Simulation summary

* B20 PtAl(100): RPBE E_ads(Cl) from RPBE -1.01 eV
* Si2O3Te (P2_1): r2SCAN+rVV10 E_f -2.2 eV atom⁻¹
* Chevrel-phase PuMo6Se8 (R-3): r2SCAN theoretical density 7.71 g cm⁻³, energy relative to the most stable decomposition products -14 meV/atom, cohesive energy (E_coh) 4.64 eV atom⁻¹, Fermi-level density of states 0.49 per eV per atom
* KSc2Hf4B10O2 (P-6m2): r2SCAN E_f -1.4 eV atom⁻¹
* silicon ditelluride (Ibam): r2SCAN theoretical density 4.17 g cm⁻³, energy relative to the most stable decomposition products 25 meV/atom, cohesive energy (E_coh) 3.15 eV atom⁻¹ [measured: SiTe2 (phase not stated): density 4.39 g/cm³]
* Mg25SnSe27 (I4mm), interstitial Ag (Ag_i): r2SCAN+rVV10 (remark: may include the filling of a band) binding energy for single-Ag insertion 0.08 eV
* V9W3Au6C8 (P31m): r2SCAN theoretical density 11.98 g cm⁻³, energy relative to the most stable decomposition products 65 meV/atom, cohesive energy (E_coh) 6.03 eV atom⁻¹, Fermi-level density of states 0.53 per eV per atom
* Sc8GeTe12 (P-3m1): r2SCAN+rVV10 mean atomic volume 29 Å³/atom
* NaLi13Cu7Sn7 (R3m): r2SCAN+rVV10 theoretical density 5.30 g cm⁻³, energy relative to the most stable decomposition products 27 meV/atom, cohesive energy (E_coh) 2.99 eV atom⁻¹, Fermi-level density of states 0.26 per eV per atom
* La2CeYTi2O10 (Pm), interstitial He: r2SCAN binding energy for single-He insertion -0.50 eV, lattice volume expansion due to a single helium interstitial 3.6 Å³, change in the cell's net magnetic moment due to a single helium interstitial 0.00 μ_B
* Cd9Te7Se2 (P-4m2): a learned potential, quasi-harmonic to first order, on a structure that the potential relaxed and DFT didn't αL (directional avg., 300 K, ML potential) 6.4 ×10⁻⁶ K⁻¹, mean linear thermal expansion coefficient from 300 to 1000 K predicted by a machine-learning potential 6.7 ×10⁻⁶ K⁻¹, mean Grüneisen constant at room temperature using a machine-learned force field 0.60, αV KT (300 K, ML potential) 0.74 MPa/K, lattice thermal expansion coefficient (1/a)(da/dT) at room temperature with an ML potential 6.3 ×10⁻⁶ K⁻¹, coefficient of thermal expansion in the b direction at room temperature calculated with a machine learning interatomic potential 6.3 ×10⁻⁶ K⁻¹
* VTe4(110) (P4/mcc): band alignment (HSE06, as a correction to r2SCAN+rVV10) lowest barrier to carrier injection from silicon with the HSE06 hybrid functional -0.90 eV, energy barrier for hole transfer from silicon at the most stable face with the HSE06 hybrid functional -0.90 eV, CBO vs Si (HSE06, most stable facet) 0.01 eV